Simulation summary

Formula, System, Theory, D(E) averaged from about 0.2 eV below to about 0.2 eV above EF [states/eV per atom], E_strain [meV/atom], Axial stress under uniaxial loading (tensile positive) [GPa]
inverse perovskite Sc3InN, under uniaxial strain of -2.4% in the [110] direction, HSE06, 0.394, 7.327, -5.684